{"compound": "interstitial hydrogen in amorphous tin zinc oxide (Sn:Zn = 1:1)", "method": "HSE06 (relaxed in HSE06) + transition-state theory with r²SCAN prefactors", "remark": "a learned potential made the glass; the activation energy is too high, to judge by measurements on In-Ga-Zn oxides", "standard deviation across samples of the Arrhenius activation energy of defect diffusion, charge state +1, 100 to 400 °C [eV]": 0.13}
{"compound": "interstitial hydrogen in amorphous gallium zinc oxide (Ga:Zn = 2:1)", "method": "HSE06 + transition-state theory with r²SCAN prefactors", "remark": "a learned potential made the glass; the activation energy is too high, to judge by measurements", "standard deviation across samples of the Arrhenius activation energy of defect diffusion, charge state +1, 100 to 400 °C [eV]": 0.15}